{"formula": "TaCuAl", "sg": "Imma, No. 74", "xc": "HSE06", "computed band gap Eg [eV]": 0.00}
{"formula": "Nb2NiBi", "sg": "P21/m", "case": "-0.5% biaxial strain in the (010) plane", "xc": "AM05", "computed band gap Eg [eV]": 0.00}
{"formula": "IrRu5", "sg": "Cmmm, No. 65", "case": "biaxially strained by -2% in the (001) plane", "xc": "TM", "computed band gap Eg [eV]": 0.00}
{"formula": "Hf2NiCu3AlGa", "sg": "P3m1, No. 156", "case": "biaxially strained by +0.75% in the (0001) plane", "xc": "vdW-DF-C09", "computed band gap Eg [eV]": 0.00}
{"formula": "C22H12S2", "sg": "P21, No. 4", "xc": "rVV10", "computed band gap Eg [eV]": 1.33}
{"formula": "C4H12CuN2O4", "sg": "P21/c, No. 14", "case": "under 2 GPa", "xc": "PBEsol+D3(BJ)", "computed band gap Eg [eV]": 0.73}
{"formula": "Ba3MoO6", "sg": "C2/m, No. 12", "case": "shear strain of +6.75% between the [100] and [010] directions", "xc": "HSE06", "computed band gap Eg [eV]": 3.41}
{"formula": "VPt4Si5", "sg": "P3m1, No. 156", "xc": "SCAN+rVV10", "computed band gap Eg [eV]": 0.00}
{"formula": "half-Heusler TiPtGe", "sg": "F-43m, No. 216", "case": "-0.75% uniaxial strain parallel to [110]", "xc": "LDA", "computed band gap Eg [eV]": 0.83}
{"formula": "GdSH", "sg": "P4/nmm", "case": "at 2 GPa", "xc": "r2SCAN", "remark": "doubtful: so small a gap may close between the k-points", "computed band gap Eg [eV]": 0.04}
{"formula": "Ca2VO4", "sg": "I4/mmm, No. 139", "case": "keeping the Sr2VO4 lattice", "xc": "HSE06", "computed band gap Eg [eV]": 0.00}
{"formula": "Ti2MoSn", "sg": "P42/mmc, No. 131", "xc": "r2SCAN", "computed band gap Eg [eV]": 0.00}